Crystal	Symmetry	System	Method	Theoretical Eg [eV]
BaPbHgO₂I₂	Cm	-	DD-r2SCANH	4.0
CsGaTe2	Ama2	-	HSEsol	2.2
IrGa₂O₆	Pnnm	-	MS0	0.0
Mo₂NbSnS₈	Amm2	-2.4% strain applied along the [001] axis	HSE06+D3(BJ)	0.0
Ca₂CdPSb	Cmc2₁	uniaxial [100] strain of +1%, laterally clamped	hybrid DFT (HSE06)	1.4
Li₃BiO₄	I-42m	-	WC	1.4
CoMn2TaO6	P1	-	hybrid DFT (HSE06)	1.7
In₂TeSe	P3m1	P3m1 ordering, 0% unlike pairs	HSE06+D3	0.9